DFT results

full-Heusler MnFe2Si, Pb substituting for Si (PbSi), on 1 of 8 sublattice sites by mBEEF (remark: doubtful: the run may have ended in a false, metastable or unconverged electronic or spin state) → density of states within about 0.4 eV of the Fermi level 1.026 states/eV per atom, spin polarisation near the Fermi level -23.87 %, net spin moment of the cell 45.4 μB, largest spin moment on one atom 2.680 μB
AuCoO2 in R-3m, (11-20) surface, 4.3 Å film by r2SCAN → surface energy 1.36 J/m2
trigonal LaGeI in P-3m1, neutral Ge monovacancy (VGe), 24 atoms/cell by rVV10 (remark: doubtful) → density of states within about 0.4 eV of the Fermi level 0.388 states/eV per atom
rhombohedral Y3ScO in R-3m, Cl substituting for O (ClO), on 1 of 7 sublattice sites by HSE06 → density of states within about 0.4 eV of the Fermi level 0.980 states/eV per atom
TiBiAl2O6 in R3 by LDA → density of states within about 0.4 eV of the Fermi level 0.384 states/eV per atom, spin polarisation near the Fermi level 91.09 %, largest spin moment on one atom 0.843 μB
monoclinic YGaAl2N4 in Pm, Pb substituting for Ga (PbGa), on 1 of 4 sublattice sites by r2SCAN → lattice constant a 5.384 Å, lattice constant b 3.331 Å, lattice constant c 5.732 Å, mean distance from the doped site to its 4 nearest neighbours 2.256 Å, change in volume per atom 3.424 %
tetragonal Sr2OPo in P4/nmm by PET-MAD-S 1.6+D3(BJ) (machine-learned potential) → volume 27.4 Å³/atom
Ge2STe in Pmc21, sheet, 1 layer by HSE06 → theoretical smallest direct gap 1.476 eV
orthorhombic FeSO4(100) in Pmn21, thickness t = 8.9 Å by GAM (remark: not the ground state) → magnetic moment 0.67 μB/atom
orthorhombic ZrNbTiGe2 in Cmmm by TPSS (remark: doubtful: it includes the strain energy of another functional's geometry) → energy of mixing from Zr2TiGe2 and Nb2TiGe2 in the P4/mbm structure 2.521 meV/atom
monoclinic Pb2HgSnTe4 in P2/m by PBEsol → volume 31.0 Å³/atom
monoclinic CsSnFBr2(010) in P21/m, thickness t = 6.6 Å by r2SCAN (remark: doubtful: the cells may differ in a second way, such as a distortion that only some of them made, so their differences needn't come from the stated change) → electron affinity 2.26 eV
Pd3PtCu4 in Im-3m by LDA (remark: doubtful: the average over energy may be far from the value at the Fermi level itself, and can even change the other way) → density of states within about 0.4 eV of the Fermi level 1.180 states/eV per atom
TlPtAsO6 in P312, (11-20) surface, 10.2 Å film by r²SCAN-L → theoretical band gap 0.32 eV
hexagonal WSi2 in P6222 by vdW-DF2 → theoretical gap between filled and empty levels 0.000 eV
triclinic Sr2Ni3Pd3Sn in P1 by HSE06 → formation energy -0.33 eV/atom
monoclinic SiSTe in P21/c, freestanding sheet, 1-layer-thick film by vdW-DF-cx → ionization potential 5.46 eV
tetragonal Ta2MnRu in P4/mmm by PBEsol → volume 14.6 Å³/atom
cubic Zr6AuSn in Pm-3, Sb substituting for Sn (SbSn), on 1 of 4 sublattice sites by r2SCAN → density of states within about 0.4 eV of the Fermi level 0.794 states/eV per atom
orthorhombic HfTi2C(100) in Cmmm, thickness t = 9.2 Å by HSE06 (remark: doubtful: it includes the strain energy of another functional's geometry) → surface energy 1.93 J/m2
L12 PtNi3 in Pm-3m, Ca substituting for Pt, 1 in 8 by r2SCAN (remark: doubtful: it includes the strain energy of another functional's geometry) → substitution energy 1.66 eV
CrS2 in R3m, P substituting for S (site 1 of 2), 1 in 32 by r²SCAN-L (remark: doubtful: it includes the strain energy of another functional's geometry) → substitution energy 1.51 eV
Ti6CoCu5 in C2/m, (001) surface, 6.3 Å film by r2SCAN → magnetic moment 0.66 μB/atom
rhombohedral InAlTe2(11-20) in R3m, thickness t = 4.1 Å by HSE06 → theoretical smallest direct gap 1.219 eV
Sr2AlBiO6 in I4/m, neutral Sr vacancy, 30-atom cell, from the pure elements by PBEsol → formation energy 9.21 eV
V7Rh in I4/mmm, Cr substituting for V (next to 1 Rh and 13 V), 1 in 28 by r²SCAN+rVV10 → substitution energy 0.21 eV
ferroelectric orthorhombic ZrO2, H substituting for O (HO) (4-fold site), x_H = 6.25% by HSE06 (remark: doubtful: a hybrid seldom loses a moment, so this one has probably kept a false state from its start) → theoretical widest gap near the Fermi level 4.452 eV, theoretical gap between filled and empty levels 0.000 eV, net spin moment of the cell 0.000 μB, largest spin moment on one atom 0.000 μB [lab value: undoped ZrO2 (monoclinic, P21/c): band gap = 5.83 eV (direct)]
tetragonal MnSi2(001) in I4/mmm, thickness t = 14.6 Å by HSE06 → density of states within about 0.2 eV of the Fermi level 0.187 states/eV per atom, spin polarisation near the Fermi level -41.99 %, largest spin moment on one atom 2.811 μB
monoclinic GeSi7 in C2/m, neutral Si monovacancy (VSi) (site 4 of 7), 48-atom supercell, Ge-rich conditions by PET-MAD-S 1.6 (machine-learned potential) → formation energy 3.89 eV
La2Rh3Zn in P63/mmc by PET-OMat-S (machine-learned potential) → lowest optical phonon at the zone centre (negative if imaginary) 21.44 cm⁻¹
beta-Si3N4 in P63/m, Ir substituting for Si (IrSi), on 1 of 18 sublattice sites by HSE06 → lattice constant a 7.576 Å, lattice constant c 2.918 Å, mean distance from the doped site to its 4 nearest neighbours 1.959 Å, change in volume per atom 1.340 %
Ti2ZrMoTe8, freestanding sheet by HSE12s → largest spin moment on one atom 2.326 μB